Simulation summary

compound	space group	case	theory	remark	result
Ge₂SSnTe₂	P3̄m1	at 2 GPa	HSE06	doubtful	density of states N(E) averaged over approximately EF ± 0.2 eV 0.019 states/eV per atom
CCrMoN	P3m1	-1% biaxial strain in the (0001) plane	r2SCAN+rVV10	-	density of states N(E) averaged over approximately EF ± 0.2 eV 0.490 states/eV per atom; mean magnitude of the group velocity on the Fermi surface 4.186 10⁵ m/s; elastic strain energy 4.381 meV atom⁻¹; avg. in-plane stress (+ = tension) -7.457 GPa
AlNi₂	I4/mcm	-	PBEsol	-	density of states N(E) averaged over approximately EF ± 0.2 eV 0.637 states/eV per atom
Br₃HgK	Pm3̄m	-	SCAN	-	density of states N(E) averaged over approximately EF ± 0.2 eV 0.146 states/eV per atom
In₅N₂Sb₃	Imm2	-	PBEsol	-	density of states N(E) averaged over approximately EF ± 0.2 eV 0.268 states/eV per atom
CuMo₅	C2/m	-	HSE12s	-	density of states N(E) averaged over approximately EF ± 0.2 eV 0.554 states/eV per atom
Au₆CrPd	C2/m	-	optB88-vdW	-	density of states N(E) averaged over approximately EF ± 0.2 eV 0.387 states/eV per atom; spin polarization near EF 6.02 %; maximum site-projected spin moment 3.893 Bohr magnetons
MoNbS₄	-	freestanding sheet	GFN1-xTB (tight binding)	-	density of states N(E) averaged over approximately EF ± 0.2 eV 1.018 states/eV per atom
Al3Cu4	I4/mmm	+0.5% uniaxial strain along [001]	optPBE-vdW	-	density of states N(E) averaged over approximately EF ± 0.2 eV 0.199 states/eV per atom
Co₇Rh	P6̄m2	-2.4% biaxial strain in the (11-20) plane	r2SCAN	-	density of states N(E) averaged over approximately EF ± 0.2 eV 0.733 states/eV per atom; spin polarization near EF -61.72 %; maximum site-projected spin moment 1.960 Bohr magnetons; elastic strain energy 10.06 meV atom⁻¹; avg. in-plane stress (+ = tension) -3.821 GPa
Cu4RuAl5	P4/mmm	-	AM05	-	density of states N(E) averaged over approximately EF ± 0.2 eV 0.215 states/eV per atom
Mn₂MoS₂Se₄	P3m1	-	HSE06	-	density of states N(E) averaged over approximately EF ± 0.2 eV 0.174 states/eV per atom; spin polarization near EF 99.92 %; maximum site-projected spin moment 3.776 Bohr magnetons